First-principles data

According to r2SCAN-D4//ωB97X-D3(BJ), the gas-phase dissociative ionization e⁻ + Si(OMe)3(Me-amd) → Si(OMe)2(Me-amd)⁺ + OCH3 + 2 e⁻ (Me-amd: N,N'-dimethylacetamidinato) (remark: not checked against measurements) has a 0 K thermochemical limit for the reaction of 8.81 eV.
According to B2GP-PLYP-D3(BJ)//ωB97X-D3(BJ), the gas-phase dissociative ionization e⁻ + Co(tBu-dad)2 → Co(tBu-dad)⁺ + tBu-dad + 2 e⁻ (tBu-dad: 1,4-di-tert-butyl-1,4-diazabutadiene) (remark: not checked against measurements) has a 0 K thermochemical limit for the reaction of 8.20 eV.
According to r2SCAN-D4//ωB97X-D3(BJ), the gas-phase dissociative ionization e⁻ + BCl(NMe2) → BCl + NMe2⁺ (rearranged) + 2 e⁻ (remark: not checked against measurements) has a 0 K thermochemical limit for the reaction of 9.85 eV.
At the ωB97M-V//ωB97X-D3(BJ) level, the gas-phase dissociative electron attachment e⁻ + SbCl3(thf) → SbCl2(thf) + Cl⁻ (thf: tetrahydrofuran) (remark: not checked against measurements) shows a 0 K thermochemical limit for the reaction of -0.16 eV.
According to CCSD(T)//ωB97X-D3(BJ), the gas-phase dissociative electron attachment e⁻ + AsCl2(OiPr) → AsCl(OiPr) + Cl⁻ (remark: not checked against measurements) has a 0 K thermochemical limit for the reaction of -0.13 eV.
At the PBE0-D3(BJ)//ωB97X-D3(BJ) level, the gas-phase dissociative ionization e⁻ + Co(NH2)(iPr-amd) → Co(NH2) + iPr-amd⁺ (rearranged) + 2 e⁻ (iPr-amd: N,N'-diisopropylacetamidinato) (remark: not checked against measurements) shows a 0 K thermochemical limit for the reaction of 9.52 eV.
At the r2SCAN-D4//ωB97X-D3(BJ) level, the gas-phase ion-pair formation e⁻ + LaCl3(PMe3) → LaCl3⁻ + PMe3⁺ + e⁻ (remark: not checked against measurements) shows a 0 K thermochemical limit for the reaction of 7.28 eV.
At the ωB97M-V//ωB97X-D3(BJ) level, the gas-phase dissociative electron attachment e⁻ + Pt(vtms)(CO)2 → Pt(vtms)(CO)⁻ + CO (vtms: vinyltrimethylsilane) (remark: not checked against measurements) shows a 0 K thermochemical limit for the reaction of 0.42 eV.
At the CCSD(T)//ωB97X-D3(BJ) level, the gas-phase dissociative electron attachment e⁻ + InMe(Me-amd) → In(Me-amd) + CH3⁻ (Me-amd: N,N'-dimethylacetamidinato) (remark: not checked against measurements) shows a 0 K thermochemical limit for the reaction of 0.82 eV.
At the ωB97M-V//ωB97X-D3(BJ) level, the AsH2⁻-forming DEA pathway of gaseous AsH2(hmds), e⁻ + AsH2(hmds) → AsH2⁻ + hmds (hmds: bis(trimethylsilyl)amido) (remark: not checked against measurements) shows a 0 K thermochemical limit for the reaction of 1.72 eV.
At the ωB97M-V//ωB97X-D3(BJ) level, the gas-phase dissociative ionization e⁻ + Mo(CO)5(SMe2) → Mo(CO)5⁺ + Me2S + 2 e⁻ (remark: not checked against measurements; far from the other functionals) shows a 0 K thermochemical limit for the reaction of 9.18 eV.
At the B2GP-PLYP-D3(BJ)//ωB97X-D3(BJ) level, the gas-phase dissociative electron attachment e⁻ + MnCp(CO)(PF3) → Mn(CO)(PF3)⁻ + Cp (remark: not checked against measurements; the double hybrid and the other functionals disagree; a ground state's spin is unsure; spin-contaminated) shows a 0 K thermochemical limit for the reaction of 3.36 eV.
At the r2SCAN-D4//ωB97X-D3(BJ) level, the gas-phase dissociative ionization e⁻ + CoCp(CO)(CNMe) → CoCp(CNMe) + CO⁺ + 2 e⁻ (CNMe: methyl isocyanide) (remark: not checked against measurements) shows a 0 K thermochemical limit for the reaction of 15.79 eV.
According to CCSD(T)//ωB97X-D3(BJ), the gas-phase dissociative ionization e⁻ + SiCl2(OtBu) → SiCl(OtBu)⁺ + Cl + 2 e⁻ (remark: not checked against measurements) has a 0 K thermochemical limit for the reaction of 11.44 eV.
According to CCSD(T)//ωB97X-D3(BJ), the gas-phase dissociative electron attachment e⁻ + YCl3(NCMe) → YCl2(NCMe)⁻ (rearranged) + Cl (NCMe: acetonitrile) (remark: not checked against measurements) has a 0 K thermochemical limit for the reaction of 1.67 eV.
At the PBE0-D3(BJ)//ωB97X-D3(BJ) level, the gas-phase ion-pair formation e⁻ + Co(EtCp)F → Co(EtCp)⁺ + F⁻ + e⁻ (remark: not checked against measurements) shows a 0 K thermochemical limit for the reaction of 8.53 eV.
At the CCSD(T)//ωB97X-D3(BJ) level, the gas-phase dissociative ionization e⁻ + GeCl3(NHMe) → GeCl2(NHMe)⁺ + Cl + 2 e⁻ (remark: not checked against measurements) shows a 0 K thermochemical limit for the reaction of 11.30 eV.
According to r2SCAN-D4//ωB97X-D3(BJ), the gas-phase ion-pair formation e⁻ + NbPhF4 → NbPhF3⁺ + F⁻ + e⁻ (remark: not checked against measurements) has a 0 K thermochemical limit for the reaction of 9.11 eV.
At the ωB97M-V//ωB97X-D3(BJ) level, the gas-phase dissociative electron attachment e⁻ + MgCpCl → MgCp + Cl⁻ (remark: not checked against measurements) shows a 0 K thermochemical limit for the reaction of 1.40 eV.
According to CCSD(T)//ωB97X-D3(BJ), the gas-phase ion-pair formation e⁻ + MoCl(NCMe)2 → MoCl(NCMe)⁻ (rearranged) + MeCN⁺ + e⁻ (NCMe: acetonitrile) (remark: not checked against measurements; some of this molecule's thresholds have a large triples correction) has a 0 K thermochemical limit for the reaction of 12.50 eV.
At the CCSD(T)//ωB97X-D3(BJ) level, the gas-phase dissociative ionization e⁻ + Se(NEt2)(OH) → Se(OH)⁺ + NEt2 + 2 e⁻ (remark: not checked against measurements) shows a 0 K thermochemical limit for the reaction of 11.44 eV.
According to B2GP-PLYP-D3(BJ)//ωB97X-D3(BJ), the gas-phase dissociative electron attachment e⁻ + Mg(NH2)(NHtBu) → Mg(NH2)⁻ + NHtBu (remark: not checked against measurements) has a 0 K thermochemical limit for the reaction of 2.37 eV.
According to B2GP-PLYP-D3(BJ)//ωB97X-D3(BJ), the gas-phase ion-pair formation e⁻ + TeH(NMe2) → TeH⁻ + NMe2⁺ (rearranged) + e⁻ (remark: not checked against measurements) has a 0 K thermochemical limit for the reaction of 5.46 eV.
According to r2SCAN-D4//ωB97X-D3(BJ), the gas-phase dissociative electron attachment e⁻ + TeMe(NEt2) → TeMe + NEt2⁻ (remark: not checked against measurements) has a 0 K thermochemical limit for the reaction of 0.83 eV.